Simulation summary

amorphous SiO2 with 4.1 OH per nm², C atom (in C2H5Al; bonded to 3 H and C) of the adsorbed product of the step O-H* + O-AlEt2* → (O)2AlEt* + C2H6 (earlier: AlEt3 monomer binds at O-H and loses Et as C2H6), coverage 0.69 per nm² by HSE06 ΔSCF on r²SCAN+rVV10 geometries (remark: not checked against measurements; one small patch, and a learned potential made the glass; the surface is metastable, as it has a lower form; the product may have lower forms) → ΔBE(C 1s) vs. C bonded to 3 H and C in AlEt3(g) 0.21 eV